First-principles data

| Compound | Symmetry | Method | Bulk modulus B [GPa] |
|---|---|---|---|
| Y$_{8}$P$_{3}$S$_{4}$ | C2/m | r2SCAN | 88 |